Simulation summary

crystal, space group, case, method, calculated bandgap [eV]
orthorhombic TiGeO4, Cmmm, under an applied pressure of 15 GPa, DFT-HSE06, 3.01